Calculated properties

- Pa₂TiN₃ (protactinium titanium nitride) [Immm, no. 71]: r2SCAN meta-GGA density 11.14 g/cm³, ΔE vs. competing phases 159 meV atom⁻¹, cohesive energy per atom 6.98 eV per atom, density of states at the Fermi energy 0.80 per eV per atom